1. hcp Ar [P63/mmc]: rVV10 mean electron mass 0.54 electron masses [measured: Ar (solid, Fm-3m): electron mass = 0.5 m_e (from Wannier series of Xe impurity, impurity exciton spectra)]